{"formula": "the gas-phase ion-pair formation e⁻ + CHF=CH → C2HF⁺ + H⁻ + e⁻", "case": "parent molecule: 2-fluorovinyl radical", "xc": "ωB97M-V//ωB97X-D3(BJ)", "remark": "not checked against measurements", "thermochemical onset at 0 K [eV]": 12.27}